First-principles data

ordered Sn0.8Ge0.2Se (I4) by PBEsol => bulk modulus 50 GPa
Mg6AuZn (I4/mmm) by mBEEF (remark: doubtful: it includes the strain energy of another functional's geometry) => formation energy -0.22 eV per atom
Sn2HfF8, atomically thin sheet by PBEsol => electron affinity 1.83 eV
LaPd4Ga (Cmmm), Pb incorporated on the Ga sublattice, 1 of 6 replaced by optB88-vdW => density of states within about 0.4 eV of the Fermi level 0.377 states/eV per atom
PbSn2S2Se (P21), neutral antisite Se on the S sublattice, 24-site supercell, all Δμ = 0 relative to the elemental phases by PBEsol => formation energy 0.01 eV
CdHg2Zn3Te6 (Pmm2) by r2SCAN => volume 31.9 Å³ per atom
Hf8CN5 (P1), P incorporated on the N sublattice (site 4 of 5), 1 of 10 replaced by BEEF-vdW => density of states within about 0.4 eV of the Fermi level 0.479 states/eV per atom
RhCo(100) surface (I41/amd), 5.4-Å-thick slab by r2SCAN (remark: doubtful) => work function 4.59 eV
CsCaMnCl6 (C2), neutral Cu interstitial, 27-atom cell, from the pure elements by MACE-MPA-0 (machine-learned potential) => formation energy -0.54 eV
NiB4O7 (Cmcm), Ge substituting for B (site 2 of 2), 12.5% Ge by r2SCAN+rVV10 => net spin moment of the cell 3 μB, largest spin moment on one atom 1.409 μB
Mg8Ag2In (Imm2) by r2SCAN => density of states within about 0.4 eV of the Fermi level 0.312 states/eV per atom
C2NH8Br (P21/m), Te substituting for Br, 1 in 4 by r2SCAN+D3(BJ) => net spin moment of the cell 1 μB, largest spin moment on one atom 0.418 μB
ordered Ga2.5Al0.5NP2 (Cm), neutral antisite P on the Ga sublattice (site 5 of 5), 36-atom supercell by r2SCAN => largest shift of a host atom 0.251 Å
Sc2WRh9 (P4/mmm), Ta incorporated on the Sc sublattice, 1 of 8 replaced by r2SCAN => lattice constant a 3.869 Å, lattice constant c 11.65 Å, mean distance from the doped site to its 12 nearest neighbours 2.730 Å, change in volume per atom -0.233 %
TiRh5 (Cmmm) by r2SCAN => density of states within about 0.4 eV of the Fermi level 0.980 states/eV per atom
PtPdZn4(110) surface (C2/m), 13.4-Å-thick slab by PBEsol => surface energy 1.42 J/m²
Rh2InP (Pmmn) by HISS => calculated band gap 0.00 eV
Sc3Rh4Zn (R-3m), Hf incorporated on the Sc sublattice (14-fold site), 1 of 12 replaced by HSE06 => density of states within about 0.4 eV of the Fermi level 0.222 states/eV per atom
Rb2H2SeO2Cl4 (Cmc21), N incorporated on the O sublattice (3-fold site), 1 of 8 replaced by PBEsol (remark: doubtful: the cell's symmetry or starting geometry may have kept it from a lower structure) => largest spin moment on one atom 0.136 μB
YGa3Cu4O8 (C2/m) by SevenNet-l3i5 (machine-learned potential) => formation energy -1.53 eV per atom
Pd13Tl9 (P-3m1), neutral Tl monovacancy (site 2 of 3), 44-atom supercell by GAM => density of states within about 0.4 eV of the Fermi level 0.404 states/eV per atom
YBr3, neutral Y monovacancy in a sheet, 32-atom supercell by HSEsol => calculated widest gap near the Fermi level 2.803 eV, calculated gap between filled and empty levels 2.113 eV, net spin moment of the cell 3 μB, largest spin moment on one atom 0.432 μB
HfPdSb(010) surface (Pnma), 4.4-Å-thick slab by r2SCAN => mean distance to the nearest neighbour 2.752 Å, distance between the film's outermost nuclei 3.171 Å, shortest distance between two atoms 2.721 Å
Ti2NbAl3 (Cmmm), neutral Ti-on-Nb antisite, 36-atom cell by r2SCAN => mean outward shift of the defect site's first shell of neighbours -0.006 Å, largest shift of a host atom 0.012 Å
CsRb2IrO4 (I-4m2), neutral O vacancy, 32-atom cell, from the pure elements by MACE-MPA-0+D3(BJ) (machine-learned potential) => formation energy 2.14 eV
1T-HfSe2 (P-3m1), atomically thin sheet, 4L by r2SCAN+D3(BJ) => hole mass (harmonic mean over directions) 0.205 m_e
Sn2GeTeSe3 (Cm) by PET-OMAD-S (machine-learned potential) => bulk modulus 44 GPa
ordered IrIn0.5Ga0.5(110) surface (P4/mmm), 10.5-Å-thick slab by PBEsol => work function 4.89 eV
Ni2AuIn2 (P4/mbm), (100) surface, 6.9 Å film by vdW-DF3-opt2 => work function 4.49 eV
Ba2ZnN2 (I4/mmm), neutral Li interstitial, 25-atom cell, from the pure elements by PBEsol => formation energy 0.50 eV
Mn6Ga5 (P63/mmc), neutral Ga monovacancy (next to 2 Ga and 6 Mn), 44-atom supercell by r2SCAN (remark: doubtful) => net spin moment of the cell 83.05 μB
Cu2HfSSe2(001) surface (C2/m), 13.3-Å-thick slab by HSE06 => calculated smallest direct gap 1.442 eV